Calculated properties

amorphous SiO2 with 4.1 OH per nm², N atom (in a molecule with no bond to the surface; bonded to H and 2 C; accepting an H bond from O) of intact adsorbed HNEt2, coverage 0.69 per nm² by r2SCAN ΔSCF on r2SCAN+rVV10 geometries (remark: not checked against measurements; one small patch, and a learned potential made the glass; the surface is metastable, as it has a lower form; at best metastable, as a reacted form is lower) -> core-level N 1s binding-energy shift (relative to N bonded to H and 2 C in gaseous HNEt2) 0.65 eV, initial-state part of the N 1s shift (relative to N bonded to H and 2 C in gaseous HNEt2) 1.59 eV, final-state (screening) part of the N 1s shift (relative to N bonded to H and 2 C in gaseous HNEt2) -0.94 eV
monoclinic HfO2, copper-nitrogen pair (Cu_i–N_O), charge 0, on the O site with 4 Hf at 2.14 to 2.25 Å, atom: N with 1 Cu at 1.92 Å and 4 Hf at 2.16 to 2.27 Å, part of the defect by r2SCAN ΔSCF (remark: such values missed their lab check) -> N 1s core-level binding energy shift relative to substitutional N on the O site in charge state -1 0.86 eV, initial-state contribution to the N 1s core-level shift relative to substitutional N on the O site in charge state -1 0.91 eV, final-state relaxation contribution to the N 1s BE shift (reference: N on the O sublattice at charge -1) -0.05 eV
bare β-Ga2O3(010), N atom (bonded to O of the surface) of reacted NF3 (split into NO (with O from the slab, with no bond to the surface) and 3 × F (on Ga)), coverage 0.73 per nm² by r2SCAN ΔSCF on r2SCAN+rVV10 geometries (remark: not checked against measurements; the surface is metastable, as it has a lower form; other products may be lower; less sure, as electrons probably drifted into a level that the hole pulls down; functionals disagree widely) -> ΔEB(N 1s) relative to N bound to 3 F in NF3(g) -4.73 eV, N 1s final-state shift (screening part only) vs. N bonded to 3 F in NF3(g) -3.78 eV
dimerized Ge(100) (2×1) fully covered by OH/H pairs, one per dimer, with the OH groups in line along one side of the row, N atom (in C9H17N2Zr; bonded to 2 C and Zr; accepting an H bond from O; one of 2 alike) of the adsorbed product of the step O-H* + ZrCp(NMe2)3 → O-Zr(C5H5)(NMe2)2* + HNMe2, areal coverage of 0.78 per square nanometer by HSE06 ΔSCF on r2SCAN+rVV10 geometries (remark: not checked against measurements; the product may have lower forms) -> ΔBE N 1s vs. isolated ZrCp(NMe2)3 molecule (N bonded to 2 C and Zr, 3-atom average) -0.44 eV
bare Ru(0001), N atom (in C8H24N4Ta; bonded to 2 C and Ta) of the adsorbed product of the step Ta(NMe2)5 → Ta(NMe2)4* + NMe2*, coverage 0.99 per nm² by PBEsol ΔSCF on r2SCAN+rVV10 geometries (remark: not checked against measurements; the product may have lower forms; the hole is probably overscreened in this small cell; a charge-transfer final state, so the main line may lie higher) -> core-level N 1s binding-energy shift (relative to N bonded to 2 C and Ta in gaseous Ta(NMe2)5, a mean over 5 such atoms, after adding the adsorbate-free surface's work function) 0.47 eV
Si3N4 on polar-face GaN, N atom (bonded to 1 N at 1.64 Å, 2 Si at 1.78 to 1.82 Å and 1 Ga at 2.06 Å; 2.7 Å from the defect's centre; 1.3 Å into the amorphous Si3N4 from the interface at the Ga face (0001) of GaN) at an N dangling bond (backed by two Si and one Ga) (charge +1; 1.3 Å into the amorphous Si3N4 from the interface at the Ga face (0001) of GaN) in a stack by HSE06 ΔSCF (remark: atoms' shifts narrowly missed their lab check; one small model of the interface; includes a wider rearrangement of the stack) -> defect-induced shift in the N 1s binding energy of the same atom 2.51 eV
bare (001) surface of C54-TiSi2, N atom (bonded to 2 C and Ta) of intact adsorbed Ta(NtBu)(NEt2)3, areal coverage of 0.64 per square nanometer by PBEsol ΔSCF on r2SCAN+rVV10 geometries (remark: not checked against measurements; the thin slab distorts; the surface is metastable, as it has a lower form; partly dissociated, with a bond stretched by over 18%; at best metastable, as a reacted form is lower; a bond of the surface opens; a charge-transfer final state, so the main line may lie higher) -> core-level N 1s binding-energy shift (relative to N bonded to 2 C and Ta in gaseous Ta(NtBu)(NEt2)3, after adding the adsorbate-free surface's work function) -0.98 eV
MgO in Fm-3m, Al on Mg's site next to N on O's site, charge 0, atom: N with 1 Al at 1.90 Å and 5 Mg at 2.07 to 2.14 Å, part of the defect by PBEsol ΔSCF on r2SCAN geometries (remark: such values missed their lab check) -> N 1s core-level binding energy shift relative to substitutional N on the O site in charge state -1 0.97 eV